{"formula": "Nb diffusion in the Cu bulk", "xc": "r2SCAN", "remark": "this method missed its lab check", "activation energy for migration of the Nb–vacancy pair on Cu sites [eV]": 0.70}
{"formula": "MoOCl3* → MoOCl2* + Cl* on Mo(110) precovered with 8.0 Cl/nm²", "case": "periodic surface cell of 1.12 square nanometres", "xc": "harmonic transition-state theory on optB88-vdW//rev-vdW-DF2", "remark": "the same calculation in rev-vdW-DF2 missed its lab check on clean surfaces' barriers; the layer rearranges into a higher form than its reference, and a lower one may exist; the barrier may be too high, as the path starts above the reactants' lowest state; may be too fast, as any rise to the separated fragments isn't counted", "lg(k_fwd/s⁻¹) at 200 °C": 3.0, "lg(k_fwd/s⁻¹) at 300 °C": 4.8, "lg(k_fwd/s⁻¹) at 400 °C": 6.1}